DFT results

Task: estimate the r2SCAN meta-GGA result for IrSe₂ (C2/m).
Answer: near-Fermi-level density of states (DOS, window half-width ≈ 0.4 eV) 0.267 states/eV per atom

Q: What does DFT (PBEsol) give for a neutral missing Ni atom (v_Ni) (next to 2 Co, 2 Fe, 2 Mn and 6 Ni) in MnFeCoNi₅ (P4/mmm) (32-atom cell, from the pure elements)?
A: The E_form is 2.14 eV.

Task: estimate the rev-vdW-DF2 result for the RuGe (110) surface (Pm-3m) (12.7 Å film) (remark: doubtful: it includes the strain energy of another functional's geometry).
Answer: surface energy 1.35 J/m^2

Task: estimate the PET-OMAD-S+D3(BJ) (machine-learned potential) result for InGaS₂ (R3m).
Answer: C44 11.48 GPa and isotropic Poisson ratio (VRH) 0.295

Task: estimate the r2SCAN meta-GGA result for the InAl₂BP₄ (11-20) surface (P3m1) (3.8 Å film).
Answer: surface energy 0.42 J/m^2

Task: estimate the r2SCAN meta-GGA result for the (001) surface of PdTe2 (Pa-3) (10.2 Å film) (remark: doubtful: it includes the strain energy of another functional's geometry).
Answer: surface energy 0.28 J/m^2

Q: What does rev-vdW-DF2 give for a neutral missing Te atom (v_Te) (next to 3 W) in WMoTe₄ (P-6m2) (24-atom cell)?
A: The average outward breathing displacement of the defect's nearest neighbours is -0.191 Å and the maximum host-atom displacement is 0.236 Å.

Task: estimate the DFT-LDA result for NbWS₂Se₂ (Cm).
Answer: near-Fermi-level density of states (DOS, window half-width ≈ 0.2 eV) 0.516 states/eV per atom